{"formula": "rhodium", "sg": "Fm-3m, cubic", "case": "Nb randomly substituted for Rh, 12.0 defects per 100 lattice sites", "xc": "LDA on PBEsol geometries", "density of states at the Fermi level [states/(eV atom)]": 1.1}
{"formula": "Si₀.₅Ge₀.₅(100) (2×1) reconstruction with one Cl on each atom of the dimers", "case": "etch step (*Ge)SiCl3 + Cl(g) → *Ge• + SiCl4(g) (Cl• breaking the last Si-Ge back bond, from the Si side; once the site has reacted with 2 Cl2), at a site where one Si atom starts bonded to Cl at 2.07, Cl at 2.07, Cl at 2.09, Cl at 2.68, Ge at 2.55 Å, 1.22 nm² cell", "xc": "HSE06-D3(BJ)//r2SCAN+rVV10 with a ωB97M-V cluster correction", "remark": "not checked against measurements; includes the strain of a crowded layer; one random arrangement of the alloy; other bonds change too", "desorption energy of the gaseous product [eV]": 0.38}
{"formula": "wurtzite GaN", "sg": "P63mc", "case": "Fe on Ga's site next to Mg on Ga's site, charge 0, spin 2, about Cs symmetry, nucleus: Ga with 4 N at 1.94 to 1.99 Å, 3.18 Å from the atom with the most spin, mean of 2 alike", "xc": "PBEsol on HSE06 geometries", "remark": "the isotropic part lacks core polarization", "isotropic ⁶⁹Ga hyperfine coupling a [MHz]": 11.6, "axial ⁶⁹Ga hyperfine coupling b (A∥ = a + 2b) [MHz]": 1.15}
{"formula": "Ni cluster of 5 atoms on β-Si₃N₄(10-10) carrying 4.5 NH₂/nm² and 4.5 NH/nm²", "case": "minimum-energy configuration found, non-reacted with the surface", "xc": "rev-vdW-DF2", "remark": "the same calculation in r2SCAN+rVV10 missed its lab check; an atom lies within the surface; rests on an intact structure that is metastable against reacting with the surface; the program warned about an electronic state", "binding energy per atom against free atoms (positive if bound) [eV]": 3.15}
{"formula": "β-gallium oxide", "sg": "C2/m, monoclinic", "case": "beryllium atom occupying a gallium lattice site complexed with a fluorine atom occupying an oxygen lattice site (Be_Ga–F_O), charge +1, spin 1/2, on the Ga site with 4 O at a mean 1.84 Å and the O site with 3 Ga at a mean 1.91 Å, about C1 symmetry, nucleus: Be with 3 O at 1.59 to 1.74 Å and 1 F at 1.71 Å, part of the defect, 1.74 Å from the atom with the most spin", "xc": "DD-PBE0 on HSE06 geometries", "isotropic ⁹Be hyperfine coupling a [MHz]": 2.64, "axial ⁹Be hyperfine coupling b (A∥ = a + 2b) [MHz]": -1.22, "quadrupole coupling eQVzz/h of ⁹Be [MHz]": -0.95, "net spin on the atom (in its Voronoi cell) [electrons]": -0.006}
{"formula": "trigonal tellurium", "sg": "P3₁21, trigonal", "case": "bismuth on a lattice site (Bi_Te), chemical potentials referenced to the elemental phases", "xc": "HSE06", "remark": "an unsure finite-size correction; not checked against measurements", "formation energy with Fermi level in mid gap [eV]": 0.01, "most stable charge with Fermi level in mid gap [e]": -1, "formation energy with Fermi level at valence band top (charge -1) [eV]": 0.31}
{"formula": "baddeleyite-type hafnium oxide", "case": "indium atom occupying a hafnium lattice site complexed with a hydrogen interstitial (In_Hf–Hᵢ), charge +1, spin 1/2, about C1 symmetry, nucleus: O with 3 Hf at 2.17 to 2.27 Å and 1 In at 2.19 Å, 2.61 Å from the atom with the most spin", "xc": "HSE06", "isotropic ¹⁷O hyperfine coupling a [MHz]": -1.88, "axial ¹⁷O hyperfine coupling b (A∥ = a + 2b) [MHz]": -4.22, "quadrupole coupling eQVzz/h of ¹⁷O [MHz]": -1.34, "field-gradient asymmetry η": 0.06, "net spin on the atom (in its Voronoi cell) [electrons]": 0.022, "net p spin on the atom (in its PAW sphere) [electrons]": 0.021}
{"formula": "parallel bilayer of GaSe-type AlSe on GaSe in AbbA BccB stacking", "case": "stacking listed bottom to top, anions in uppercase, layers strained to a common in-plane lattice constant", "xc": "optB86b-vdW", "remark": "not checked against measurements", "electrostatic potential step (vacuum above minus below) [mV]": 23.5, "interlayer shear mode of rigid layers [cm-1]": 14.2, "interlayer breathing mode of rigid layers [cm-1]": 27.5}
{"formula": "5 Ti(N(CH₃)₂)4 + 4 SiCl₄ → Ti₅Si₄ + 20 CH₃NCH₂ + 2 H₂ + 16 HCl (Ti₅Si₄ solid, all other species gaseous)", "xc": "optB88-vdW//rev-vdW-DF2", "remark": "this method missed its lab check, putting depositions too far uphill", "electronic reaction energy [eV]": 39.35, "reaction free energy with each gas at 1 bar (200 °C) [eV]": 15.94, "reaction free energy with each gas at 1 bar (300 °C) [eV]": 11.76, "reaction free energy with each gas at 1 bar (400 °C) [eV]": 7.56}
{"formula": "gaseous ZrH2Cl2", "case": "name: dichlorodihydridozirconium", "xc": "binary-encounter-Bethe (BEB) theory on G0W0 levels//ωB97X-D3(BJ)", "remark": "not checked against measurements", "peak total electron-impact ionization cross section [Å²]": 12.1, "electron energy at the peak of the ionization cross section [eV]": 68}
{"formula": "reaction CoCp(CO)2* → CoCp(CO)* + CO* on Si-terminated CoSi2(111) precovered with 16.1 Si per nm²", "case": "supercell area of 1.49 nm²", "xc": "harmonic transition-state theory on optB88-vdW//rev-vdW-DF2", "remark": "the same calculation in rev-vdW-DF2 missed its lab check on clean surfaces' barriers; may be too fast, as any rise to the separated fragments isn't counted", "log10 of the forward rate constant in s⁻¹ (200 °C)": 4.9, "log10 of the forward rate constant in s⁻¹ (300 °C)": 6.5, "log10 of the forward rate constant in s⁻¹ (400 °C)": 7.5, "log10 of the reaction probability per collision from the gas (300 °C)": -3.6}
{"formula": "amorphous In-Ga mixed oxide with a molar In-to-Ga ratio of 1:5", "case": "O atom (bonded to 3 Ga; 3.26 Å from the defect) at an O vacancy (charge +2; the missing O was bonded to 1 In and 2 Ga; nearest metals In at 2.3 Å, Ga at 2.5 Å, Ga at 2.9 Å, Ga at 3.1 Å and Ga at 3.3 Å)", "xc": "r2SCAN", "remark": "not checked against measurements; a learned potential made the glass; includes a lasting rearrangement of the glass; without the cell's charged background, about 0.2 eV higher per unit of positive charge; with the core hole its sign may differ", "initial-state O 1s binding-energy shift (relative to its element's mean in the defect-free film) [eV]": 0.55, "initial-state O 1s binding-energy shift (relative to the same atom without the defect) [eV]": 0.09}
{"formula": "gaseous Mo(iPrCp)2H2", "case": "name: dihydridobis(isopropylcyclopentadienyl)molybdenum", "xc": "G0W0@ωB97X-D3(BJ)//ωB97X-D3(BJ)", "remark": "not checked against measurements", "binding energy of occupied level 7 (counted from the highest, with levels of like energy grouped) [eV]": 9.6, "binding energy of occupied level 8 (counted from the highest, with levels of like energy grouped) [eV]": 11.7, "binding energy of occupied level 9 (counted from the highest, with levels of like energy grouped) [eV]": 11.8, "binding energy of occupied level 10 (counted from the highest, with levels of like energy grouped) [eV]": 12.0, "binding energy of occupied level 11 (counted from the highest, with levels of like energy grouped) [eV]": 12.4, "binding energy of occupied level 12 (counted from the highest, with levels of like energy grouped) [eV]": 13.0}
{"formula": "α-Al2O3", "sg": "R-3c", "case": "Hf on Al's site next to interstitial O, charge +2, spin 1/2, about C1 symmetry, nucleus: Al with 6 O at 1.75 to 1.93 Å, 1.78 Å from the atom with the most spin", "xc": "r2SCAN on HSE06 geometries", "quadrupole coupling eQVzz/h of ²⁷Al [MHz]": -10.7, "net spin on the atom (in its Voronoi cell) [electrons]": -0.007}
{"formula": "HfZrO4", "sg": "Pc", "case": "Ge on Hf's site, net spin 1 μB at charge -1 and 0 μB at charge -2", "xc": "r2SCAN + one-dimensional multiphonon theory with HSE06 coupling", "remark": "one charge is never the lowest (negative U); such values missed their lab check badly, and real capture can be far faster", "direct multiphonon capture cross-section at 300 K (electron capture at charge -1) [cm²]": 7.2e-18}
{"formula": "SiO₂(101) (α-cristobalite, 4.9 single silanols/nm²)", "case": "band of the bend of CH bonded to two C and Ir (mixed with the rock of CH2 bonded to two C; the 8th highest in wavenumber of 8 such; one mode per cell) at the reacting site after the step O-H* + Ir(EtCp)(cod) → O-Ir(cod)* + EtCpH (cod = 1,5-cyclooctadiene), 1.6 nm² surface cell", "xc": "PBEsol", "remark": "not checked against measurements; another conformer than in r2SCAN+rVV10; the product may have lower forms; rough, from few k-points", "infrared intensity (per cell, summed over both in-plane directions) [km/mol]": 0.4}